Simulation summary

[HISS] V_O+H defect, one H occupying the O vacancy, in amorphous In2O3 (cells of 150 atoms) (remark: a learned potential made the glass; not checked against measurements; leaves out sites that trap nothing; some of its traps are shallow in r2SCAN, and may ionise in a larger cell): σ[ε(+1/-1)], site-to-site = 0.54 eV, spread (1σ) of the +1/-1 defect transition level over sites, once any downhill hop has occurred in each charge state = 0.45 eV
[HISS] H_i defect in amorphous In-Al oxide, cation ratio In:Al = 2:1 (remark: a learned potential made the glass; not checked against measurements; some of its traps are shallow in r2SCAN, and may ionise in a larger cell): σ[ε(+1/-1)], site-to-site = 0.25 eV, spread (1σ) of the +1/-1 defect transition level over sites, once any downhill hop has occurred in each charge state = 0.26 eV
[hybrid DFT (HSE06)] O-site vacancy in 5:1 In:Sc amorphous oxide (cation atomic ratio) (remark: a learned potential made the glass; not checked against measurements; the RPA puts such levels lower in energy; leaves out sites that trap nothing; at some sites another trap is over 1 eV lower): σ[ε(+2/0)], site-to-site = 0.50 eV, spread (1σ) of the +2/0 defect transition level over sites, once any downhill hop has occurred in each charge state = 0.34 eV, σ of the (+2/0) transition level over sites, same site for both charge states = 0.30 eV
[hybrid DFT (HSE06)] one F atom replacing one O atom in amorphous In-Zn oxide (In:Zn atomic ratio 1:5) (remark: a learned potential made the glass; not checked against measurements; some of its traps are shallow in r2SCAN, and may ionise in a larger cell): σ[ε(+1/-1)], site-to-site = 0.32 eV
[hybrid DFT (HSE06)] F on O's site in amorphous Ga-Zn oxide (Ga:Zn = 1:2) (remark: a learned potential made the glass; not checked against measurements; some of its traps are shallow in r2SCAN, and may ionise in a larger cell): σ[ε(+1/-1)], site-to-site = 0.27 eV